Calculated properties

low quartz (SiO₂), osmium atom occupying a silicon lattice site, charge +1, spin 1/2, about C2 symmetry
functional: r²SCAN on HSE06 geometries
spin population summed over all O atoms: 0.37 electrons
spin population summed over all Os atoms: 0.61 electrons
spin population summed over all Si atoms: 0.02 electrons

wurtzite ZnO [P63mc], Sn on Zn's site next to a vacancy of Zn, charge +1, spin 1/2, about C1 symmetry
functional: PBEsol on HSE06 geometries
spin population summed over all O atoms: 0.87 electrons
spin population summed over all Sn atoms: 0.00 electrons
spin population summed over all Zn atoms: 0.13 electrons